DFT results

CaTe2 (Pa-3), interstitial H, in the growth that favours it most; r²SCAN+rVV10 with HSE06 band edges (remark: further charges may be stable); formation energy with the Fermi level at midgap: 1.71 eV
CdTe, substitutional W impurity at the Cd site (W_Cd), at the chemical potential limit most favorable to the defect; r²SCAN+rVV10 with HSE06 band edges; formation energy with the Fermi level at midgap: 3.34 eV